(110) Co₄IrFe surface in Pmmm, t_film = 4.1 Å; DFT (PBEsol) (remark: not the ground state); vacuum work function: 5.2 eV
CdAgCsTe₂ in I4̄m2, substitutional Al impurity at the Cd site, 1 of 5 replaced; r2SCAN meta-GGA; lattice parameter along the a axis: 4.688 angstrom; unit-cell parameter c: 15.80 angstrom; mean distance between the dopant and its 8 nearest neighbours: 3.062 angstrom; relative change in mean atomic volume: 0.967 %